compound  symmetry  method  result
C13H13NO3  P-1  r2SCAN+rVV10  NN C–H separation 1.07 Å; NN C–O separation 1.21 Å; smallest carbon–carbon separation d_min 1.36 Å; NN C–N separation 1.38 Å
intermetallic Ca2PdGa3  P6_3/mmc  DFT (r2SCAN)  NN Pd–Ga separation 2.70 Å; NN Ca–Ga separation 3.15 Å
intermetallic TiMnRu2  Fm-3m  DFT (r2SCAN)  NN Mn–Ru separation 2.63 Å; NN Ti–Ru separation 2.63 Å
intermetallic Sr6Ag3Au  P2_1/m  DFT (r2SCAN)  smallest silver–silver separation d_min 2.83 Å; NN Ag–Au separation 3.06 Å; NN Sr–Ag separation 3.20 Å; NN Sr–Au separation 3.23 Å
intermetallic ZrRhIrAl  F-43m  DFT (r2SCAN)  NN Rh–Al separation 2.74 Å; NN Zr–Ir separation 2.74 Å; NN Zr–Rh separation 2.74 Å
YVIr2Sb2  Pmn21  DFT (r2SCAN)  NN V–Ir separation 2.37 Å; NN Ir–Sb separation 2.60 Å; NN Y–Ir separation 2.83 Å
intermetallic La3Ga11  Immm  DFT (r2SCAN)  smallest gallium–gallium separation d_min 2.57 Å; NN La–Ga separation 3.19 Å
intermetallic Ca4Pt3Ag  R-3m  DFT (r2SCAN)  NN Ca–Pt separation 2.95 Å; NN Ca–Ag separation 3.07 Å
yttrium iron germanide (Y3Fe2Ge3)  Cmcm  DFT (r2SCAN)  NN Fe–Ge separation 2.44 Å; NN Y–Ge separation 2.95 Å
mercury gallium aluminum selenide (HgGaAlSe4)  I-4  r2SCAN+rVV10  NN Al–Se separation 2.40 Å; NN Ga–Se separation 2.42 Å; NN Hg–Se separation 2.66 Å
intermetallic Y3Ir7Zn2  R-3m  DFT (r2SCAN)  NN Ir–Zn separation 2.56 Å; smallest iridium–iridium separation d_min 2.61 Å; NN Y–Ir separation 3.05 Å; NN Y–Zn separation 3.10 Å
LaFeBC  P4/nmm  DFT (r2SCAN)  NN B–C separation 1.48 Å; NN Fe–B separation 2.28 Å; NN La–C separation 2.68 Å
zinc scandium indium selenide (ZnScInSe3)  P2_1/m  r2SCAN+rVV10  NN Zn–Se separation 2.42 Å; NN Sc–Se separation 2.65 Å; NN In–Se separation 3.08 Å
ordered Cs1.5Na0.5TcO4  C2/m  DFT (r2SCAN)  NN Tc–O separation 1.75 Å; NN Na–O separation 2.51 Å; NN Cs–O separation 2.93 Å
AgBi2SbS5  Cmc21  r2SCAN+rVV10  NN Ag–S separation 2.46 Å; NN Sb–S separation 2.47 Å; NN Bi–S separation 2.59 Å
Fr3Cd2Cl7  I4/mmm  r2SCAN+rVV10  NN Cd–Cl separation 2.58 Å; NN Fr–Cl separation 3.53 Å